Compound & Space group & Theory & Result \\
\hline
V$_{6}$PdAl & Pm$\bar{3}$ & r2SCAN & mean atoms-in-molecules (AIM) basin volume for V 12.6 Å3; mean atoms-in-molecules (AIM) basin volume for Pd 20.3 Å3; mean atoms-in-molecules (AIM) basin volume for Al 14.8 Å3 \\
K$_{2}$Co$_{3}$S$_{4}$ & Fddd & r2SCAN & hull distance 28 meV atom⁻¹; atomization energy per atom 3.89 eV per atom; mass density 3.45 g/cm^3 \\
LiSrPuSe$_{3}$ & P2$_{1}$/m & r2SCAN+rVV10 & average volume per atom 26.7 Å3/atom \\
TaRh$_{2}$Cu & P4/mmm & r2SCAN & ΔH$_{f}$ -0.49 eV per atom \\